Computed values

| formula | space group | case | functional | result |
|---|---|---|---|---|
| AuCu3-type YSn3 | Pm-3m | - | r²SCAN+rVV10 | calculated Eg 0.00 eV |
| orthorhombic Y3RhGa3 | Cmcm | - | r2SCAN meta-GGA | D_calc 6.38 g/cm^3; energy relative to competing phases 83 meV atom⁻¹; E_coh per atom 4.52 eV atom⁻¹; total density of states (TDOS) at EF 0.52 per eV per atom |
| orthorhombic Ca2Pd2Cd | Immm | - | r2SCAN meta-GGA | bulk modulus K 65 GPa |
| orthorhombic Bi2SeS2 | Pnma | - | DD-r²SCANH with spin-orbit coupling | calculated Eg 1.08 eV |
| CeIrGa | Pnma | - | r2SCAN meta-GGA | average volume per atom 19.5 Å³/atom |
| MgIn2Se4 | R-3m | - | r²SCAN+rVV10 | enthalpy of formation -0.91 eV atom⁻¹ |
| monoclinic Ca7CdZr12O32 | Cm | - | r2SCAN meta-GGA | rigidity modulus 48 GPa; Young's modulus 128 GPa |
| orthorhombic NbFeAl | Amm2 | (100) slab | r2SCAN meta-GGA | surface energy γ 2.17 J/m2 |